compound; space group; system; method; strain averaged over the two transverse directions [%]
NiCo5Ta2Ti2; #99; +2% uniaxial deformation along [001]; DFT-PBEsol; -0.709
BaSrHf2O6; P4/mmm; -2% uniaxial strain along [001]; DFT-PBEsol; 0.372
ZnGaInO4; #160; -1% uniaxial deformation along [0001]; DFT-PBEsol; 0.329
GeSi13; #160; -2% uniaxial deformation along [1-100]; DFT-PBE; 0.414